initially clean W(110) with 10.6 O atoms added per nm², recoil ejection of W from the surface, surface-normal outward recoil, W with 10 W-W / 3 W-O bonds to the surface, 1.16 Å below the topmost atom, lateral cell 0.85 nm², 0 K / PBEsol on r2SCAN geometries (remark: the same calculation in r2SCAN missed its lab check on differences between elements' cohesive energies; the free atom's calculated spin isn't the real one's) / energy cost of removing a neutral tungsten atom with all atomic positions fixed: 13.78 eV
amorphous gallium zinc oxide with an atomic Ga:Zn ratio of 5:1, O atom (neighbours Ga at 1.85 Å (which has 4 O), Ga at 1.90 Å (4 O), Ga at 1.94 Å (3 O); 2.88 Å from the defect) at an O vacancy (charge 0; the missing O was bonded to 2 Ga and 1 Zn; nearest metals Ga at 1.6 Å, Ga at 1.7 Å, Zn at 2.6 Å, Ga at 3.0 Å and Ga at 3.3 Å) / HSE06 on r2SCAN geometries (remark: such values missed their lab check; a learned potential made the glass) / ¹⁷O quadrupole coupling C_Q (eQV_zz/h): 5.90 MHz / EFG asymmetry parameter η: 0.45
the gas-phase protolysis Ru(CH2CHCH2)2(cod) + N2H4 → Ru(CH2CHCH2)(NH2NH)(cod) + CH3CHCH2, cod: 1,5-cyclooctadiene / transition-state theory with Eckart tunneling on ωB97M-V//ωB97X-D3(BJ) (remark: this method missed its lab check on rates; a far lower saddle may exist) / decadic logarithm of the reaction rate constant in cm³ per molecule per second at 100 °C in the high-pressure limit: -28.8 / decadic logarithm of the reaction rate constant in cm³ per molecule per second at 200 °C in the high-pressure limit: -25.9 / decadic logarithm of the reaction rate constant in cm³ per molecule per second at 300 °C in the high-pressure limit: -23.9 / decadic logarithm of the reaction rate constant in cm³ per molecule per second at 400 °C in the high-pressure limit: -22.5
amorphous Si<sub>3</sub>N<sub>4</sub> with NH<sub>2</sub> and NH surface densities of 4.3 and 4.3 nm⁻², etch step (*N)3SiF + HCl(g) → (*N)2SiClF + *NH (HCl breaking the Si-N back bond), fourfold-coordinated Si, initially 1.61 Å from F and 1.74/1.74/1.75 Å from its N neighbors, 1.74 Å bond dissociates, 1.16 nm² simulation cell / rev-vdW-DF2//r2SCAN+rVV10 (remark: r2SCAN+rVV10 missed its lab check on barriers; a higher saddle may lie on the way; a proton is already shared or passed in the adsorbed state; its edge-sharing tetrahedra may be unusually reactive; one patch of a glass that a learned potential made; one site of one small amorphous model; the saddle covers only a later part of the step; the surface is metastable, as it has a lower form) / energy barrier from the adsorbed reactants to the transition state: 2.19 eV
hydroxylated alpha-Al<sub>2</sub>O<sub>3</sub> (0001) surface with 15.3 bridging OH groups per square nanometre, reaction O-H* + Sb(NMe2)3 → O-Sb(NMe2)2* + HNMe2 (first ligand exchange), 1.37 nm² supercell / r2SCAN+rVV10 (remark: this method missed its lab check on barriers) / activation barrier from the adsorbed state: 0.73 eV / E<sub>TS</sub> relative to separated reactants: -0.12 eV / reverse barrier height with respect to the products in their adsorbed state: 0.43 eV
the gas-phase protolysis SiHCl(NH2)2 + NH3 → SiH(NH2)3 + HCl / transition-state theory with Eckart tunneling on ωB97M-V//ωB97X-D3(BJ) (remark: this method missed its lab check on rates) / decadic logarithm of the fraction of reactive collisions in the infinite-pressure limit at 100 °C: -8.7 / decadic logarithm of the fraction of reactive collisions in the infinite-pressure limit at 200 °C: -8.0 / decadic logarithm of the fraction of reactive collisions in the infinite-pressure limit at 300 °C: -7.6 / decadic logarithm of the fraction of reactive collisions in the infinite-pressure limit at 400 °C: -7.2
amorphous indium gallium oxide with an atomic In:Ga ratio of 1:5, Ga atom (bonded to 4 O; 3.60 Å from the defect) at an O vacancy (charge 0; the missing O was bonded to 1 In and 2 Ga; nearest metals Ga at 1.5 Å, Ga at 1.7 Å, In at 2.2 Å, Ga at 3.5 Å and Ga at 3.6 Å) / DFT-r2SCAN (remark: such values missed their lab check; a learned potential made the glass) / C_Q(⁷¹Ga): 29.5 MHz / EFG asymmetry parameter η: 0.73
amorphous Ga-Zn oxide (Ga:Zn = 2:1), O atom (bonded to 1 Ga and 3 Zn; 3.76 Å from the defect) at interstitial H (charge +1; as a hydroxyl; nearest metals Ga at 2.3 Å, Zn at 2.6 Å, Zn at 2.6 Å, Ga at 3.1 Å and Zn at 3.1 Å) / DFT-r2SCAN (remark: such values missed their lab check; a learned potential made the glass) / ¹⁷O quadrupole coupling C_Q (eQV_zz/h): 3.89 MHz / EFG asymmetry parameter η: 0.26
step CH<sub>3</sub>OH* → CH<sub>3</sub>* + OH* on the (110) surface of molybdenum precovered with 2.3 (EtCp) per nm², supercell area of 1.75 nm² / rev-vdW-DF2 (remark: this method missed its lab check on clean surfaces' barriers) / activation energy from the adsorbed reactant: 1.12 eV / reverse activation energy relative to the separately adsorbed products: 3.04 eV / E<sub>TS</sub> relative to the gas-phase reactant: 0.64 eV
gas-phase dissociative ionization e⁻ + RhCp(NCMe) → Rh(NCMe)⁺ (rearranged) + Cp + 2 e⁻, NCMe: acetonitrile / PBE0-D3(BJ)//ωB97X-D3(BJ) (remark: not checked against measurements) / thermochemical threshold E<sub>th</sub>(0 K): 9.67 eV
Si(110), with one H on each top Si atom, etch step (*Si)(*SiH)2SiH + H2O(g) + NH3(g) → (*Si)(*SiH)2Si(OH) + H2(g) + NH3(g) (H2O replacing H, with NH3 as the proton's relay), 1.25 nm² cell / r2SCAN+rVV10 (remark: so low a frequency is only rough) / lower limit on the imaginary-mode frequency ν<sub>i</sub> at the saddle point: 92 1/cm
a-In–Ga–Zn–O with cation ratio In:Ga:Zn = 4:1:1, In atom (neighbours O at 2.11, 2.13, 2.15, 2.15 and 2.19 Å; H at 1.95 Å; nearest metal In at 2.98 Å; 1.95 Å from the defect) at an O vacancy holding two H (charge +2; as one H on metal and a hydroxyl; the missing O was bonded to 4 In; nearest metals In at 2.1 Å, In at 2.3 Å, In at 2.5 Å, In at 2.6 Å and Ga at 3.3 Å) / DFT-r2SCAN (remark: such values missed their lab check, which had only other elements; a learned potential made the glass; the sign means little, as η is near 1) / ¹¹⁵In NMR quadrupolar coupling parameter C_Q: 102 MHz / EFG asymmetry parameter η: 0.99
wurtzite AlN (P63mc), Si on Al's site next to a vacancy of Al, charge 0, spin 1, about C1 symmetry, nucleus: N with 3 Al at 1.87 to 1.89 Å, with the most spin / DD-PBE0 on HSE06 geometries / isotropic ¹⁴N hfcc: 14.5 MHz / dipolar hyperfine coupling T of ¹⁴N (A∥ = A<sub>iso</sub> + 2T): 18.2 MHz / quadrupolar coupling constant C<sub>Q</sub> for nitrogen-14: 5.38 MHz / integrated spin magnetization in the atom's Voronoi volume: 0.806 electrons
cubic trimolybdenum silicide (Mo<sub>3</sub>Si) (#223), random distribution of Cl on the Mo sublattice, defect-to-lattice-site ratio 6.2:100, corresponding to 8% of the molybdenum positions / DFT-PBEsol (remark: many defects may have changed form on relaxing) / density ρ: 8.64 g/cc / relative volume difference from the pristine crystal with the same number of sites (uncertain by 0.5 percentage points or more): 1.4 %
decomposition of C<sub>2</sub>H<sub>5</sub>* to CH<sub>3</sub>* + CH<sub>2</sub>* on D0₂₃-structured (I4/mmm) ZrAl<sub>3</sub>(110) with Al termination / harmonic transition-state theory on optB88-vdW//rev-vdW-DF2 (remark: the same calculation in rev-vdW-DF2 missed its lab check on barriers) / base-10 logarithm of the forward reaction rate constant in s⁻¹ at 200 °C: -5.0 / base-10 logarithm of the forward reaction rate constant in s⁻¹ at 300 °C: -1.8 / base-10 logarithm of the forward reaction rate constant in s⁻¹ at 400 °C: 0.5 / 300 °C reverse rate constant per site at unit coverages, log10(k/s⁻¹): -5.8
FE HfO<sub>2</sub>(001) (Pca2_1) between Co-terminated CoSi<sub>2</sub>(001) plates with no voltage across them, 8 cation layers thick, fluorite-type CoSi<sub>2</sub> strained to match the film, abrupt interfaces, single domain, polarization relative to cubic fluorite / LDA on r2SCAN+rVV10 geometries (remark: the same calculation in r2SCAN+rVV10 missed its lab check; the electrode is strained by up to 5.6%; includes any change in the interface's bonding) / ferroelectric modulation of the electron barrier height (polarisation away from minus towards the electrode): -1.50 eV
one additional Cl atom incorporated in an amorphous Ta<sub>75</sub>Si<sub>25</sub> matrix, arithmetic mean over the sampled cells, lowest-energy position / DFT-r2SCAN (remark: a most stable site has a host atom moved to another place, and a lower one may have been missed; a learned potential made the glass) / closest host-atom distance from Cl: 2.38 Å / number of host atoms coordinating Cl: 6.3
RuAl (Pm-3m), randomly placed Hf atoms on Al sites, 2.8 per 100 lattice sites, or 6% of the Al sites, atoms at rest, averaged over directions / r2SCAN + Kubo-Greenwood on PBEsol geometries / ρ<sub>0</sub>: 10.7 micro-ohm cm / specific residual resistivity of the defects ρ<sub>0</sub>/c: 3.8 μΩ cm per % of sites
oxygen vacancy (V_O) in amorphous indium gallium zinc oxide with In:Ga:Zn = 3:1:1, mean value over samples / HSE06 + transition-state theory with r2SCAN prefactors (remark: a learned potential made the glass; not checked against measurements) / log10 of the defect diffusion coefficient in cm²/s for charge state +2 at 100 °C: -19.7
polar orthorhombic (Pca21) HfO2 with Ag on 6.25% of the cation sites and compensating vacancies on 4.69% of the O sites, stress-free, one quasi-random Hf30Ag2O61 cell, single domain, axis 1 the long one and 3 along the polarization as counted from fluorite / DFT-PBEsol (remark: not checked against measurements) / piezoelectric tensor element e33: -0.76 C/m² / piezoelectric tensor element e31: -0.23 C/m² / piezoelectric tensor element e32: -1.22 C/m² / piezoelectric tensor element e15: 0.21 C/m² / piezoelectric tensor element e24: 0.80 C/m²
4H-silicon carbide, H<sub>i</sub>-Ti<sub>Si</sub> pair, 4H polytype, charge +1, on the Si site with 4 C at 1.88 to 1.89 Å, atom: C with 1 H at 1.08 Å and 3 Si at 1.87 Å, 1.1 Å from the defect / PBEsol ΔSCF on r2SCAN geometries (remark: such values missed their lab check; it made C-H's shift too negative) / ΔE<sub>B</sub>(C 1s) relative to the same site in the perfect lattice: 0.73 eV / C 1s core-level binding energy shift relative to the average over C sites in the perfect crystal: 0.76 eV
a-In–Ga–Zn–O with cation ratio In:Ga:Zn = 1:4:1, H on metal at an O vacancy holding one H (charge -1; with two electrons trapped on metals) / LAK on r2SCAN geometries (remark: such values missed their lab check, which had only other elements; a learned potential made the glass; some sites may ionize in a larger cell; some sites include a lasting rearrangement of the glass; most sites are probably less stable than at charge +1) / mean ²H abs(C_Q), 5 sites bonded to 1 Ga and 1 Zn: 0.071 MHz
SiH3N(C(CH3)(NCH3))(CH3) adsorbed on Co/Si-terminated CoSi2(110) / r2SCAN+rVV10//rev-vdW-DF2 (remark: the same calculation in rev-vdW-DF2 missed its lab check on binding energies; some starts fell apart, so it may be short-lived) / G<sub>ads</sub> (harmonic), 10 Pa, 200 °C: 0.35 eV / G<sub>ads</sub> (harmonic), 10 Pa, 300 °C: 0.67 eV / G<sub>ads</sub> (harmonic), 10 Pa, 400 °C: 0.98 eV
amorphous indium zinc oxide with an atomic In:Zn ratio of 1:3, O atom (neighbours Zn at 1.92 Å (which has 4 O), Zn at 1.94 Å (5 O), In at 2.12 Å (5 O), In at 2.23 Å (6 O)), sample 7, generated by quenching, no defect introduced, smeared by 1 eV, energy axis anchored to the peak position measured for ZnO / r2SCAN with half a core hole (remark: such values missed their lab check; a learned potential made the glass) / onset energy of the oxygen K-edge NEXAFS spectrum at the 0.25 Mb level: 531.89 eV / O K-edge XAS centroid (528–548 eV): 538.89 eV / photon energy of the 1st of 2 absorption maxima at the oxygen K edge: 534.9 eV / energy of the 2nd of 2 maxima in the oxygen K-edge X-ray absorption spectrum: 537.9 eV
cubic diamond (carbon), Li<sub>C</sub>, charge -1, spin 1, about Cs symmetry, nucleus: C with 4 C at 1.53 to 1.55 Å, 4.48 Å from the atom with the most spin, mean of 2 alike / DFT-HSE06 / smallest-magnitude principal component of the carbon-13 HFC tensor: 7.18 MHz / intermediate-magnitude principal value of the ¹³C hyperfine tensor: 7.19 MHz / ¹³C hyperfine principal value A<sub>zz</sub> (largest in magnitude): 11.7 MHz / core contribution to A<sub>iso</sub>(¹³C): -1.33 MHz
tetragonal BaTiO<sub>3</sub>(001) thin film (space group P4mm) with platinum (001) top and bottom electrodes shorted together, 17 cation planes thick, ending in BaO, fcc Pt strained to fit the film, abrupt single-domain model, with La in place of all the outermost cations at its top interface, polarized away from the top interface, reached by spontaneous reversal from the opposite polarity / HSE06 band edges on the r2SCAN+rVV10 line-up (remark: this method missed its lab check) / E<sub>C</sub> − E<sub>F</sub> at the interface that the polarisation points away from: 1.43 eV / electron barrier height for polarization directed toward the interface: 1.59 eV / p-type SBH (polarization away from the interface): 1.91 eV / p-type SBH (polarization into the interface): 1.74 eV
a-In–Ga–Zn–O with cation ratio In:Ga:Zn = 2:1:3, O atom (bonded to 3 In and 2 Zn; 2.92 Å from the defect) at interstitial H (charge +1; as a hydroxyl; nearest metals In at 2.5 Å, Zn at 2.6 Å, In at 2.6 Å, Zn at 2.7 Å and Zn at 2.8 Å) / DFT-r2SCAN (remark: not checked against measurements; a learned potential made the glass; without the cell's charged background, about 0.2 eV higher per unit of positive charge; with the core hole its sign may differ) / O 1s binding energy shift without final-state effects, relative to the O average in the defect-free film: -0.22 eV / initial-state oxygen 1s core-electron binding energy minus that of the same atom without the defect: 0.17 eV
gas-phase dissociation Se(NH2)(NEt2) → Se(NH2) + NEt2 / B2GP-PLYP-D3(BJ)//ωB97X-D3(BJ) (remark: not checked against measurements) / BDE at 0 K: 1.92 eV
the transition state of the gas-phase protolysis RuOF4 + HCOOH → RuO(HCOO)F3 + HF, singlet path / ωB97X-V / H···F separation in the nascent bond: 0.96 Å / Mayer bond order between the bond-forming H and F atoms: 0.87
gas-phase oxidative addition of CH<sub>3</sub>CH<sub>2</sub>I to CuI to form Cu(C<sub>2</sub>H<sub>5</sub>)I<sub>2</sub> / r2SCAN-D4 on a saddle from the learned potential OrbMol-v2 (remark: not checked against measurements; DFT didn't confirm this saddle; backside and radical paths weren't searched) / electronic energy of the singlet transition state relative to the separated reactants: -93.8 kJ/mol
MgO (Fm-3m), F on O's site next to N on O's site, charge +1, spin 1/2, about C2 symmetry, nucleus: N with 6 Mg at 2.10 to 2.17 Å, part of the defect and with the most spin / DFT-HSE06 / ¹⁴N principal hyperfine coupling constant (smallest in magnitude): -24.3 MHz / ¹⁴N principal hyperfine coupling constant (middle by magnitude): -24.5 MHz / principal ¹⁴N hyperfine coupling constant of largest magnitude: 82.4 MHz / core-polarization contribution to the ¹⁴N isotropic hyperfine coupling constant: -35.0 MHz
wurtzite-type AlN with calcium substituted on 8.33% and hafnium on 8.33% of the cation sites, biaxially strained (+2%) (0001) film, single Al<sub>40</sub>Ca<sub>4</sub>Hf<sub>4</sub>N<sub>48</sub> SQS, coherent polarization reversal through the layered hexagonal phase / DFT (LDA) (remark: the same calculation in r2SCAN+rVV10 missed its lab check; real films switch at far lower fields) / ideal coercive field from the steepest point of the switching energy profile, forward: 20.3 MV/cm / backward intrinsic coercive field (maximum-slope estimate from the switching path): 19.5 MV/cm